{"compound": "MnNi₇", "space_group": "P-6m2", "method": "HISS", "magnetic moment [μB per atom]": 1.2}
{"compound": "V₄Nb₃", "space_group": "R-3m", "system": "constrained to the V₄Mo₃ lattice", "method": "r²SCAN", "mean distance to the nearest neighbour [Å]": 2.578, "mean distance from the Nb site to its 8 nearest neighbours [Å]": 2.661}